First-principles data

With RPBE//rev-vdW-DF2, we obtain for CHNH/D0_23-ZrAl3(110) (Al-terminated) (remark: the same calculation in rev-vdW-DF2 missed its lab check) a formation energy (gas-phase references: CH4, NH3, H2) of 1.70 eV.
With rev-vdW-DF2, we obtain for atomic H on H-precovered Rh(111) (9.9 H/nm²) (1.01 nm² cell) (remark: this method missed its lab check on clean surfaces) an E_form (ref. H2(g)) of -0.48 eV and a coverage-induced change in adsorption energy from the clean surface (positive if weaker) of 0.04 eV.
With HISS, we obtain for an O vacancy near the interface of ZrO2/SiO2 on Si(001) (0.4 Å into the amorphous SiO2 from interface 3, the second interface of SiO2 with ZrO2, at a site bonded to 1 Si + 2 Zr, Fermi level at the VBM of Si, against O2 molecules) (remark: one site in one model; not checked against measurements) a defect formation energy in charge state +2 of 5.78 eV and a defect formation energy in charge state 0 of 5.90 eV.
With rev-vdW-DF2, we obtain for CH3O on Cp-precovered Ru(0001) (1.9 Cp/nm²) (1.59 nm² cell) (remark: this method missed its lab check on clean surfaces) a formation energy (gas-phase references: CH4, H2O, H2) of 0.47 eV.
With hybrid DFT (HSE06), we obtain for Si on Al's site near the interface of amorphous Al2O3 on amorphous InGaZn4O7 (0.5 Å into the amorphous Al2O3 from interface 1, at a site bonded to 5 O, Fermi level at the VBM of amorphous InGaZn4O7, against Si and fcc Al) (remark: one site in one model; a hybrid's energy for a metal is a doubtful reference; not checked against measurements) a defect formation energy in charge state +1 of -1.43 eV.
Calculations on Ni(CH3C(O)CHC(CH2)O)(acac) adsorbed on Al-terminated Ni2Al3(10-11) (acac: acetylacetonate) with optB88-vdW//rev-vdW-DF2 (remark: the same calculation in rev-vdW-DF2 missed its lab check) yield a formation energy (reference phases: Ni(s), CH4(g), H2O(g), H2(g)) of 5.36 eV.
With hybrid DFT (HSE06), we obtain for Ga substituting for Al near the interface of Al2O3 on Al0.25Ga0.75N(0001) (2.8 Å into the amorphous Al2O3 from interface 1, the Ga face, (0001), of Al0.25Ga0.75N against Al2O3, at a site bonded to 6 O, Fermi level at the VBM of Al0.25Ga0.75N, against α-Ga and fcc Al) (remark: one site in one model; a hybrid's energy for a metal is a doubtful reference; not checked against measurements) a defect formation energy in charge state 0 of 3.24 eV.
With r2SCAN+rVV10//rev-vdW-DF2, we obtain for Ni(CH3)Cl adsorbed on the Ni (111) facet (remark: the same calculation in rev-vdW-DF2 missed its lab check) a formation energy (reference phases: Ni(s), CH4(g), HCl(g), H2(g)) of -0.27 eV.
Calculations on CCO on O-precovered Mo(321) (18.9 O/nm²) (1.11 nm² cell) with RPBE//rev-vdW-DF2 (remark: the same calculation in rev-vdW-DF2 missed its lab check on clean surfaces; the surface itself rearranges; the layer rearranges into a lower form than its reference; an adsorbed state may be short-lived; may include a further rebuilding of the surface) yield a formation energy (gas-phase references: CH4, H2O, H2) of 6.06 eV and a coverage-induced change in adsorption energy from the clean surface (positive if weaker) of 3.60 eV.
Calculations on a near-interfacial C_i defect in the SiO2-on-4H-SiC(1-100) structure (2.4 Å into the 4H-SiC from interface 1, bonded to 1 C + 2 Si at charge +2, bonded to 1 C + 3 Si at charge -2, Fermi level at the VBM of 4H-SiC, against graphite) with HISS (remark: one site in one model; the defect moves or rebonds away from this site; not checked against measurements) yield a defect formation energy in charge state 0 of 6.07 eV.
Calculations on extra O atom at an interstitial site near the amorphous ZrO2/amorphous SiO2 interface (0.8 Å into the amorphous ZrO2 from interface 1, bonded to 2 O at charge +2, bonded to 3 Zr at charge -2, Fermi level at the VBM of amorphous ZrO2, against O2 molecules) with HISS (remark: one site in one model; its depth differs with its charge; not checked against measurements) yield a defect formation energy in charge state +1 of -0.53 eV.
With DFT (r2SCAN), we obtain for interstitial O near the interface of amorphous HfO2 on amorphous Al2O3 (1.7 Å into the amorphous Al2O3 from interface 1, bonded to 2 Al + 1 Hf at charge +2, bonded to 3 Al at charge -2, Fermi level at the VBM of amorphous HfO2, against O2 molecules) (remark: one site in one model; not checked against measurements) a defect formation energy in charge state 0 of 0.83 eV.
With RPBE//rev-vdW-DF2, we obtain for Al(CH3CH(CH2)CH3)(Me-amd) adsorbed on Al-terminated NiAl(100) (Me-amd: N,N'-dimethylacetamidinate) (remark: the same calculation in rev-vdW-DF2 missed its lab check) a formation energy (reference phases: Al(s), CH4(g), NH3(g), H2(g)) of 6.37 eV.
With optB88-vdW//rev-vdW-DF2, we obtain for Ru(cyclo[CH2CHCHCHCHCH])(C6H6) adsorbed on Al/Ru-terminated RuAl(110) (remark: the same calculation in rev-vdW-DF2 missed its lab check; an adsorbate's ring lies on the surface, and has nearly left its metal) an energy of formation from Ru(s), CH4(g) and H2(g) of 11.53 eV.
With RPBE//rev-vdW-DF2, we obtain for CH3CHOH coadsorbed with EtCp on Ir(111) (EtCp preadsorbed at 1.9 nm⁻²) (1.61 nm² cell) (remark: the same calculation in rev-vdW-DF2 missed its lab check on clean surfaces) a formation energy (gas-phase references: CH4, H2O, H2) of 2.34 eV.
With DFT (r2SCAN), we obtain for an O vacancy near the interface of amorphous SiO2 on β-Ga2O3(010) (0.4 Å into the amorphous SiO2 from interface 1, at a site bonded to 2 Ga + 1 Si, Fermi level at the VBM of β-Ga2O3, against O2 molecules) (remark: one site in one model; not checked against measurements) a defect formation energy in charge state 0 of 4.59 eV.
Calculations on a Ge vacancy near the interface of SiO2 on Si0.75Ge0.25(110) strained to Si (4.8 Å into the Si0.75Ge0.25 from interface 1, at a site bonded to 1 Ge + 3 Si, Fermi level at the VBM of Si0.75Ge0.25, against Ge) with HISS (remark: one site in one model; the defect moves or rebonds away from this site; its rebonding leaves an atom further out short of a bond; not converged with the cell's size; not checked against measurements) yield a defect formation energy in charge state -3 of 7.00 eV and a defect formation energy in charge state -4 of 8.57 eV.
With r2SCAN+rVV10//rev-vdW-DF2, we obtain for a SiH2I adsorbate on Si-terminated NiSi2(111) bearing 7.8 Cl atoms nm⁻² (1.15 nm² cell) (remark: the same calculation in rev-vdW-DF2 missed its lab check on clean surfaces; the surface itself rearranges) a formation energy (gas-phase references: SiH4, HI, H2) of 0.14 eV and a coverage-induced change in adsorption energy from the clean surface (positive if weaker) of 1.83 eV.
Calculations on Al(C2H5)(dmap) adsorbed on Al/Cu-terminated θ-CuAl2(101) (dmap: 1-dimethylamino-2-propoxide) with optB88-vdW//rev-vdW-DF2 (remark: the same calculation in rev-vdW-DF2 missed its lab check) yield a ΔEf (vs. Al(s), CH4(g), H2O(g), NH3(g), H2(g)) of 2.49 eV.
Calculations on interstitial O near the interfaces of the HfO2/SiO2 stack on Si(001) (2.7 Å into the amorphous SiO2 from interface 2, the first interface of SiO2 with HfO2, bonded to 2 Si at charge -1, bonded to 2 Si at charge -2, Fermi level at the VBM of Si, against O2 molecules) with DFT (r2SCAN) (remark: one site in one model; its rebonding leaves an atom further out short of a bond; not converged with the cell's size; not checked against measurements) yield a defect formation energy in charge state -1 of -3.35 eV and a defect formation energy in charge state -2 of -2.68 eV.
Calculations on atomic H adsorbed on Ni-terminated δ-Ni2Si(100) (axes b < a < c) precovered with 11.5 Si per nm² (1.05 nm² cell) with r2SCAN+rVV10//rev-vdW-DF2 (remark: the same calculation in rev-vdW-DF2 missed its lab check on clean surfaces; the surface itself rearranges; the layer rearranges into a higher form than its reference, and a lower one may exist) yield an E_form (ref. H2(g)) of -0.60 eV and a coverage-induced change in adsorption energy from the clean surface (positive if weaker) of -0.26 eV.
Calculations on SiH3 adsorbed on Si-terminated MnP-type RhSi(011) (axes b < a < c) precovered with 4.4 CH2CHCH2 per nm² (1.58 nm² cell) with r2SCAN+rVV10//rev-vdW-DF2 (remark: the same calculation in rev-vdW-DF2 missed its lab check on clean surfaces) yield an E_f (vs. SiH4(g), H2(g)) of -0.95 eV.
Calculations on TaI2 adsorbed on Al-terminated Al3Ta(110) precovered with 9.3 C per nm² (1.4 nm² cell) with RPBE//rev-vdW-DF2 (remark: the same calculation in rev-vdW-DF2 missed its lab check on clean surfaces; the surface itself rearranges; the layer rearranges into a lower form than its reference; a pose with a barely broken bond is lower; an adsorbed state may be short-lived; the layer has a lower arrangement that the search missed; the search may have missed a lower arrangement of the layer; may include a further rebuilding of the surface) yield an energy of formation from Ta(s), HI(g) and H2(g) of -3.63 eV.
Calculations on SiH3SiH2 adsorbed on the CH2CHCH2-precovered (1.7 nm⁻²), Ni/Si-terminated NiSi(111) surface (1.16 nm² cell) with r2SCAN+rVV10//rev-vdW-DF2 (remark: the same calculation in rev-vdW-DF2 missed its lab check on clean surfaces) yield an E_f (vs. SiH4(g), H2(g)) of -1.12 eV and a coverage-induced change in adsorption energy from the clean surface (positive if weaker) of -0.05 eV.